First-principles data

PET-MAD-S 1.6+D3(BJ) (machine-learned potential) run on SnPbP2 (space group R3m), +3% equibiaxial strain in (0001) finished: lowest optical phonon frequency at Γ (imaginary shown as negative) = 37.91 cm⁻¹
PET-OMAD-S (machine-learned potential) run on PbGeCSi (space group P3m1) finished: lowest optical phonon frequency at Γ (imaginary shown as negative) = 48.30 cm⁻¹
REBO (force field) run on MoS2, two-dimensional crystal, in-plane uniaxial ε = +1.6%, ⊥ shortest lattice translation, other dimensions kept constant finished: lowest optical phonon frequency at Γ (imaginary shown as negative) = 281.7 cm⁻¹
GGA-PBE run on ordered Ta0.5Nb0.5P (space group Imm2) finished: lowest optical phonon frequency at Γ (imaginary shown as negative) = 157.1 cm⁻¹
SevenNet-l3i5 (machine-learned potential) run on GaIn3N4 (space group P-43m) finished: lowest optical phonon frequency at Γ (imaginary shown as negative) = 116.9 cm⁻¹
GGA-PBEsol run on SrIr2 (space group Fd-3m) finished: lowest optical phonon frequency at Γ (imaginary shown as negative) = 26.96 cm⁻¹
LDA run on ordered W0.5Mo0.5Te2, two-dimensional crystal, in-plane ε_xx = ε_yy = +1.6% finished: lowest optical phonon frequency at Γ (imaginary shown as negative) = 72.14 cm⁻¹
PET-MAD-S 1.6 (machine-learned potential) run on Pb2Mo (space group P6222) finished: lowest optical phonon frequency at Γ (imaginary shown as negative) = 30.80 cm⁻¹
r²SCAN run on Cu3Sn (space group P63/mmc), +3% uniaxial strain along [1-100] finished: lowest optical phonon frequency at Γ (imaginary shown as negative) = 82.36 cm⁻¹
TPSS run on TiO2, sheet finished: lowest optical phonon frequency at Γ (imaginary shown as negative) = 218.7 cm⁻¹
PET-MAD-S 1.6 (machine-learned potential) run on KYPt2As2 (space group Pmm2) finished: lowest optical phonon frequency at Γ (imaginary shown as negative) = 43.48 cm⁻¹
GGA-PBEsol run on AlBAs2 (space group R3m) finished: lowest optical phonon frequency at Γ (imaginary shown as negative) = 85.49 cm⁻¹
SevenNet-l3i5 (machine-learned potential) run on ordered InAs0.25Sb0.75 (space group P-4m2) finished: lowest optical phonon frequency at Γ (imaginary shown as negative) = 30.80 cm⁻¹
WC run on SnPb (space group Pmma) finished: lowest optical phonon frequency at Γ (imaginary shown as negative) = 13.37 cm⁻¹
PET-OMat-S (machine-learned potential) run on Nb6PtPd (space group P4/mmm) finished: lowest optical phonon frequency at Γ (imaginary shown as negative) = 63.78 cm⁻¹
LDA run on ordered Ge0.5Si0.5SSe (space group C2), +1% [001] uniaxial strain finished: lowest optical phonon frequency at Γ (imaginary shown as negative) = 58.44 cm⁻¹, one-third of the trace of the high-frequency dielectric tensor = 7.101, n_∞ (orientational average) = 2.665